Computed values

1. cubic Laves phase LuAl2 in Fd-3m, +1.5% biaxial strain in the (001) plane, other dimensions held: DFT (PBE) density of electronic states g(E) within roughly 0.2 eV on either side of the Fermi level 0.594 states/eV per atom, elastic strain energy 5.649 meV/atom, average in-plane stress (tensile positive) 2.979 GPa
2. HfTiGe2Si2 in C2: rSCAN density of electronic states g(E) within roughly 0.2 eV on either side of the Fermi level 0.328 states/eV per atom
3. Ru3SiGe4 in P3m1: DFT (PBEsol) density of electronic states g(E) within roughly 0.2 eV on either side of the Fermi level 0.706 states/eV per atom
4. ZrTi4N5 in R-3m: LAK density of electronic states g(E) within roughly 0.2 eV on either side of the Fermi level 0.420 states/eV per atom
5. MoFe2Al in Fm-3m: WC (remark: not the ground state) density of electronic states g(E) within roughly 0.2 eV on either side of the Fermi level 0.945 states/eV per atom, ⟨v_F⟩ 1.833 10⁵ m/s, spin polarization near the Fermi level 80.65 %, maximum spin magnetic moment on a single atom 0.427 μB
6. La3Si2 in P4/mbm, at p = 3 GPa: RPBE density of electronic states g(E) within roughly 0.2 eV on either side of the Fermi level 1.121 states/eV per atom
7. fluorite-type nickel disilicide, -2.4% equibiaxial strain in (110), other strain components zero: DFT (PBE) density of electronic states g(E) within roughly 0.2 eV on either side of the Fermi level 0.294 states/eV per atom, ⟨v_F⟩ 6.417 10⁵ m/s, elastic strain energy 16.90 meV/atom, average in-plane stress (tensile positive) -8.977 GPa
8. diplatinum silicide (Pt2Si) in I4/mmm, uniaxial [100] strain of +2.4%: DFT (PBEsol) density of electronic states g(E) within roughly 0.2 eV on either side of the Fermi level 0.267 states/eV per atom, ⟨v_F⟩ 9.848 10⁵ m/s, elastic strain energy 4.109 meV/atom, uniaxial stress (tension positive) 3.815 GPa
9. SnSiGe2 in P3m1: optB86b-vdW density of electronic states g(E) within roughly 0.2 eV on either side of the Fermi level 0.083 states/eV per atom
10. L10 PtZn in P4/mmm, -0.5% biaxial strain in the (001) plane: revPBE density of electronic states g(E) within roughly 0.2 eV on either side of the Fermi level 0.227 states/eV per atom, ⟨v_F⟩ 11.08 10⁵ m/s
11. Cs2TiWI6 in P-3m1: DFT (PBEsol) density of electronic states g(E) within roughly 0.2 eV on either side of the Fermi level 0.445 states/eV per atom
12. HfSnSe4 in Cmmm: r2SCAN meta-GGA density of electronic states g(E) within roughly 0.2 eV on either side of the Fermi level 0.138 states/eV per atom